Bi3 In1 Ni2 [No. 132]
functional: PET-OMat-S (machine-learned potential)
shear modulus (Hill average): 18.59 GPa
Young's modulus (Hill average): 51.50 GPa
elastic constant C11: 130.5 GPa
elastic constant C12: 46.51 GPa
elastic constant C13: 46.82 GPa
elastic constant C33: 129.5 GPa

Nb6 Ru7 Ta1 [No. 12]
functional: PET-OMat-S (machine-learned potential)
shear modulus (Hill average): 87.58 GPa
Young's modulus (Hill average): 233.0 GPa
Poisson's ratio (Hill average): 0.330
longitudinal speed of sound in a polycrystal: 5.702 km/s
transverse speed of sound in a polycrystal: 2.872 km/s
elastic Debye temperature: 379.3 K